Computed values

HSE06 predicts that BeCd$_{2}$Te$_{3}$ (Cmc2$_{1}$, #36) has a hole conductivity effective mass (directional harmonic mean) of 0.308 m₀.